Computed values

[rev-vdW-DF2] NH3 on Ir(111) with 1.9 preadsorbed CH2CHCH2 per nm², slab area 1.03 × 10⁻¹⁴ cm² per cell: total net Bader charge summed over the adsorbate atoms = 0.19 e, ΔΦ (after minus before adsorption) = -0.64 eV, highest unscaled harmonic adsorbate frequency ω_max = 3430 cm-1
[rev-vdW-DF2] Ru(dmpd)2 adsorbed on Ru(0001) precovered with 3.8 NH per nm², 1.59 nm² cell, dmpd: 2,4-dimethylpentadienyl: total net Bader charge summed over the adsorbate atoms = -0.25 e
[rev-vdW-DF2] CH2CH2I adsorbed on Mo(110) precovered with 2.3 (Cp) per nm², 1.75 nm² cell (remark: an adsorbed state may be short-lived): total net Bader charge summed over the adsorbate atoms = -0.72 e, ΔΦ (after minus before adsorption) = 0.63 eV, highest unscaled harmonic adsorbate frequency ω_max = 3096 cm-1